Computed values

Calculations on Pt2CuAl (P4/mmm) (r2SCAN structure) with DFT-PBEsol yield a Fermi velocity averaged over the Fermi surface of 7.21 ×10⁵ m/s.
With DFT (r2SCAN), we obtain for Zr5AlSn3 (P6_3/mcm) (r2SCAN structure) a Fermi velocity averaged over the Fermi surface of 3.43 ×10⁵ m/s.
With hybrid DFT (HSE06), we obtain for Ba3Al2Ge2 (Immm) (r2SCAN structure, axes a < b < c) a Fermi velocity averaged over the Fermi surface of 4.36 ×10⁵ m/s.
With DFT (r2SCAN), we obtain for Ba2Mg3Si4 (C2/m) (r2SCAN structure, axes b < a < c) a Fermi velocity averaged over the Fermi surface of 3.76 ×10⁵ m/s.
With r²SCAN with spin–orbit coupling, we obtain for Al5Mo (R-3c) (r2SCAN structure) a Fermi velocity averaged over the Fermi surface of 6.83 ×10⁵ m/s.
Calculations on NbNiAs2 (Pnma) (r2SCAN structure, axes b < a < c) with r²SCAN with spin–orbit coupling yield a Fermi velocity averaged over the Fermi surface of 3.60 ×10⁵ m/s.
Calculations on Y5Si3H (P6_3/mcm) (r2SCAN structure) with hybrid DFT (HSE06) (remark: a lower, magnetic state may exist) yield a Fermi velocity averaged over the Fermi surface of 3.42 ×10⁵ m/s.
With hybrid DFT (HSE06), we obtain for KZrS2 (R-3m) (r2SCAN structure) (remark: the lattice has imaginary phonons at 295 K in one or more functionals) a Fermi velocity averaged over the Fermi surface of 6.42 ×10⁵ m/s.
Calculations on AlB2-type CaGa2 (r2SCAN structure) with hybrid DFT (HSE06) (remark: the lattice has imaginary phonons at 295 K in one or more functionals) yield a Fermi velocity averaged over the Fermi surface of 7.58 ×10⁵ m/s.
With DFT-PBEsol, we obtain for CuAl2-type Zr2Ni (r2SCAN structure) a Fermi velocity averaged over the Fermi surface of 2.75 ×10⁵ m/s.
With hybrid DFT (HSE06), we obtain for YCoSi2 (Cmcm) (r2SCAN structure, axes c < a < b) a Fermi velocity averaged over the Fermi surface of 7.21 ×10⁵ m/s.
Calculations on Pd5SnSi (P4/mmm) (r2SCAN structure) with DFT (r2SCAN) yield a Fermi velocity averaged over the Fermi surface of 7.48 ×10⁵ m/s.
Calculations on ζ′-Au5Sn (r2SCAN structure) with hybrid DFT (HSE06) yield a Fermi velocity averaged over the Fermi surface of 12.3 ×10⁵ m/s.
Calculations on La3Os (Pnma) (r2SCAN structure, axes c < a < b) with hybrid DFT (HSE06) yield a Fermi velocity averaged over the Fermi surface of 2.34 ×10⁵ m/s.
With hybrid DFT (HSE06), we obtain for PtIn (C2/m) (r2SCAN structure, axes b < c < a) a Fermi velocity averaged over the Fermi surface of 9.02 ×10⁵ m/s.
Calculations on ZrNiP2 (P4/nmm) (r2SCAN structure) with LAK yield a Fermi velocity averaged over the Fermi surface of 6.18 ×10⁵ m/s.